Computed values

(11-20)-oriented ZnCo surface [P-6m2], film thickness 6.4 Å | PBEsol | DOS near EF (about ±0.2 eV) 0.842 states/eV per atom | spin polarisation of the electronic states near the Fermi level -55.79 % | largest single-site spin moment (m_max) 1.593 Bohr magnetons
FeCo2Pt [C2/m] | LDA (remark: doubtful) | DOS near EF (about ±0.2 eV) 1.121 states/eV per atom | spin polarisation of the electronic states near the Fermi level -43.28 %
(110)-oriented GaAgAuCo surface [P4mm], film thickness 6.1 Å | PBEsol | DOS near EF (about ±0.2 eV) 0.730 states/eV per atom
Sn8PtPd [C222] | PBE | DOS near EF (about ±0.2 eV) 0.346 states/eV per atom
(11-20)-oriented NiAs-type PtSb surface [P63/mmc], film thickness 8.5 Å | PBE | DOS near EF (about ±0.2 eV) 0.435 states/eV per atom
nickeline (nickel arsenide), (10-10) facet, film thickness 9.4 Å | PBEsol | DOS near EF (about ±0.2 eV) 0.684 states/eV per atom
Ru3Ir [Imm2], (100) surface, 4.0 Å film | PBEsol | DOS near EF (about ±0.2 eV) 1.630 states/eV per atom
(101)-oriented Ta2Be surface [I4/mcm], film thickness 3.8 Å | PBEsol | DOS near EF (about ±0.2 eV) 1.045 states/eV per atom
(11-20)-oriented ZnGePAs surface [R3m], film thickness 5.9 Å | LDA | DOS near EF (about ±0.2 eV) 0.300 states/eV per atom
TiNbN2 [I41/amd], (001) surface, 6.4 Å film | optB88-vdW | DOS near EF (about ±0.2 eV) 0.524 states/eV per atom
BeNi, (110) film, about 11 Å thick, with Ti for the outermost Be | PBEsol | DOS near EF (about ±0.2 eV) 0.710 states/eV per atom
(001)-oriented ZnMn2S3 surface [Immm], film thickness 21.4 Å | PBEsol (remark: not the ground state) | DOS near EF (about ±0.2 eV) 0.480 states/eV per atom | spin polarisation of the electronic states near the Fermi level -18.89 % | largest single-site spin moment (m_max) 3.905 Bohr magnetons
GaIn2Te4 [P3m1], isolated sheet, 2-layer stack | PBE+D3(BJ) | DOS near EF (about ±0.2 eV) 0.487 states/eV per atom
BiVSe4 [P2/m] | LDA (remark: doubtful: the cell's symmetry or starting geometry may have kept it from a lower structure) | DOS near EF (about ±0.2 eV) 0.491 states/eV per atom | largest single-site spin moment (m_max) 0.001 Bohr magnetons | spin polarisation of the electronic states near the Fermi level 29.28 %
CuPtHf2, thin film exposing the (110) face, thickness ~9 Å, Au replacing the outermost Cu atoms | r²SCAN | DOS near EF (about ±0.2 eV) 0.690 states/eV per atom
(10-11)-oriented Ag2Au surface [P-3m1], film thickness 12.0 Å | PBEsol | DOS near EF (about ±0.2 eV) 0.277 states/eV per atom